PET-OMat-S (machine-learned potential) predicts that ordered CuGa0.5Al0.5Se1.5S0.5 (#1) has an E_form of -0.6 eV atom⁻¹.

AM05 gives TaTi2C3 (#187) (remark: doubtful: it includes the strain energy of another functional's geometry) an E_form of -0.2 eV atom⁻¹.

DFT-LDA predicts that V2CuC (R-3m) (remark: doubtful: it includes the strain energy of another functional's geometry) has an E_form of -0.3 eV atom⁻¹.

hybrid DFT (HSE06) gives AgCaSbO4 (#82) (remark: doubtful: it relaxed to a cell whose proportions differ from the given one's by over 8%) an E_form of -1.5 eV atom⁻¹.

SCAN+rVV10 predicts that LaIrGe (#109) (remark: doubtful: it includes the strain energy of another functional's geometry) has an E_form of -1.0 eV atom⁻¹.

hybrid DFT (HSE06) gives Cs2OsO2Br4 (#12) an E_form of -1.2 eV atom⁻¹.

revTPSS predicts that VW2N3 (#190) (remark: doubtful: it includes the strain energy of another functional's geometry) has an E_form of -0.6 eV atom⁻¹.

DFT (r2SCAN) gives ordered ScZr0.25Ti0.75In (#12) an E_form of -0.4 eV atom⁻¹.

PET-OMAD-S (machine-learned potential) gives MgIn2GeN4 (#121) an E_form of -0.3 eV atom⁻¹.

hybrid DFT (HSE06) predicts that ZrTiAgIn (P4mm) (remark: doubtful: it includes the strain energy of another functional's geometry) has an E_form of -0.1 eV atom⁻¹.

r²SCAN+SOC gives LaRhAl5 (#123) an E_form of -0.6 eV atom⁻¹.

PET-MAD-S 1.6 (machine-learned potential) predicts that Ba6NaCd2In3 (#71) has an E_form of -0.4 eV atom⁻¹.

BEEF-vdW predicts that LaY2F3At6 (#8) has an E_form of -2.4 eV atom⁻¹.

DFT (r2SCAN) gives Pb3Sn2HgTe6 (C2/m) an E_form of -0.3 eV atom⁻¹.

DFT (PBEsol) predicts that ordered Sn0.25Ge0.75Te2 (#81) has an E_form of 0.0 eV atom⁻¹.

r²SCAN+SOC gives WNb2Al9 (#69) an E_form of -0.4 eV atom⁻¹.

DFT-LDA predicts that V2CSn MAX phase (#194) (remark: doubtful: it includes the strain energy of another functional's geometry) has an E_form of -0.4 eV atom⁻¹.

DFT (r2SCAN) gives NbOsSb (F-43m) an E_form of -0.4 eV atom⁻¹.

DFT (r2SCAN) predicts that Hf2GaZn3 (#166) has an E_form of -0.3 eV atom⁻¹.

hybrid DFT (HSE06) predicts that Ge5SSe4 (C2/m) has an E_form of -0.1 eV atom⁻¹.

MACE-MPA-0 (machine-learned potential) gives CaZn2O3 (#71) an E_form of -2.0 eV atom⁻¹.

DFT (r2SCAN) gives ordered In0.75Ga0.25As (#25) an E_form of -0.4 eV atom⁻¹.

DFT (r2SCAN) gives Ti2Ni (#139) an E_form of -0.3 eV atom⁻¹. In the lab, Ti2Ni (cubic, Fd-3m) shows a formation enthalpy of -80.8 kJ/mol (298 K).

PET-OMat-S (machine-learned potential) predicts that Ti4Pt (#166) has an E_form of -0.5 eV atom⁻¹.

DFT (PBEsol) predicts that AgAuO2 (Pmmm) has an E_form of -0.1 eV atom⁻¹.

MS-PBEl predicts that Ta5Pt (C2/m) has an E_form of -0.3 eV atom⁻¹.

DFT (r2SCAN) predicts that Ge9Si (R3m) has an E_form of 0.0 eV atom⁻¹.

RPA@r²SCAN predicts that ScTeH (#187) has an E_form of -1.0 eV atom⁻¹.

hybrid DFT (HSE06) gives Ti3Ru (#71) an E_form of -0.5 eV atom⁻¹.

DFT (r2SCAN) gives Y3Si2N3O4 (#119) an E_form of -2.5 eV atom⁻¹.

DFT (PBEsol) gives PtV2Si2 (#127) an E_form of -0.6 eV atom⁻¹.

DFT (r2SCAN) predicts that YSc3Zn4 (#123) has an E_form of -0.4 eV atom⁻¹.